Simulation summary

## arsenic-doped P6₃mc GaN with 1.39% substitution on the nitrogen sublattice (6.1×10²⁰ dopant atoms/cm³), periodic array of neutral dopants, at the undoped r2SCAN lattice, site symmetry 3m
DFT-r2SCAN results
remark: not checked against measurements
average As nearest-neighbor distance: 2.252 Å
distance from As to its closest neighboring atom: 2.249 Å
length of the longest bond between arsenic and its nearest neighbours: 2.260 Å
displacement of the As atom from its ideal lattice site: 0.03 Å
mean radius R_1 of the replaced atom's first coordination shell in the dopant-free host: 1.948 Å

## ZnTe (space group F-43m) doped with 2.8×10²⁰ cm⁻³ As occupying 1.56% of the Te sublattice, periodic array of neutral dopants, at the undoped r2SCAN+rVV10 lattice, site symmetry -43m
DFT-r2SCAN results
remark: not checked against measurements
average As nearest-neighbor distance: 2.397 Å
displacement of the As atom from its ideal lattice site: 0.00 Å
mean radius R_1 of the replaced atom's first coordination shell in the dopant-free host: 2.633 Å